First-principles data

Task: estimate the HSE result for the V(N)–Ge(Al) center in aluminum nitride (charge -1, spin 1/2, about Cs symmetry, nucleus: Al with 3 N at 1.94 to 1.98 Å, with the most spin) (remark: this charge is never the stable one).
Answer: ²⁷Al CQ 5.41 MHz, asymmetry parameter η 0.78, Voronoi atomic spin population ρ 0.182 electrons, integrated s spin density inside the atomic PAW sphere 0.005 electrons, p-projected spin magnetization within the atom's PAW sphere 0.029 electrons and d contribution to the site's PAW-sphere spin magnetisation 0.019 electrons

Task: estimate the PBEsol on HSE06 geometries result for the F(O)–Ca(Al) center in sapphire (aluminum oxide) (charge +1, spin 1/2, about C1 symmetry, nucleus: Al with 6 O at 1.85 to 1.97 Å, 1.87 Å from the atom with the most spin).
Answer: ²⁷Al CQ 1.44 MHz and Voronoi atomic spin population ρ -0.003 electrons